crystal; symmetry; case; theory; remark; specific surface energy [J/m²]
(010) HfZrTiN₃ surface; Imm2, No. 44; film thickness 4.4 Å; PBE; doubtful: it includes the strain energy of another functional's geometry; 1.41
HfTiO4; P21; (100) surface, 4.9 Å film; PBE; doubtful: it includes the strain energy of another functional's geometry; 1.14
(11-20) GaAl₂PAs₂ surface; P3m1, No. 156; film thickness 7.9 Å; PBE; doubtful: it includes the strain energy of another functional's geometry; 0.69
(110) TiVGe₂Si₂ surface; F222, No. 22; film thickness 8.4 Å; r2SCAN; doubtful: it includes the strain energy of another functional's geometry; 2.05
(100) GaAl₂ surface; C2/m, No. 12; film thickness 7.0 Å; r²SCAN+D3(BJ); doubtful: it includes the strain energy of another functional's geometry; 0.83
(111) fluorite-type PtIn₂ surface; -; film thickness 7.5 Å; revPBE; doubtful: it includes the strain energy of another functional's geometry; 0.59
(11-20) K₂PtC₂ surface; P-3m1, No. 164; film thickness 5.1 Å; vdW-DF-C09; doubtful: it includes the strain energy of another functional's geometry; 0.43
(11-20) GaAlO₃ surface; R-3, No. 148; film thickness 9.8 Å; PBEsol; -; 1.82